According to optB86b-vdW, tetragonal MoMn2Al5 in I4/mmm has a D(E) averaged from about 0.2 eV below to about 0.2 eV above EF of 0.606 states/eV per atom, a spin polarization P close to the Fermi level of -10.97 % and a highest spin moment of any atom of 2.014 μ_B.
According to GGA-PBEsol, TaWIr6 in P-6m2 (+2% biaxial strain in the (0001) plane, other dimensions held) has a D(E) averaged from about 0.2 eV below to about 0.2 eV above EF of 0.467 states/eV per atom, an elastic strain energy of 29.34 meV per atom and an average in-plane stress (tensile positive) of 15.61 GPa.
According to r2SCAN+SOC, A15 Ti3Ir (+2% uniaxial strain along [001], other dimensions held) has a D(E) averaged from about 0.2 eV below to about 0.2 eV above EF of 1.256 states/eV per atom, an elastic strain energy of 3.582 meV per atom and a σ_uniaxial (tensile > 0) of 3.741 GPa.
According to rMS-RPBEl, orthorhombic Mn2Fe3Sn3 in Pmmm has a D(E) averaged from about 0.2 eV below to about 0.2 eV above EF of 0.523 states/eV per atom, a spin polarization P close to the Fermi level of -16.59 % and a highest spin moment of any atom of 3.536 μ_B.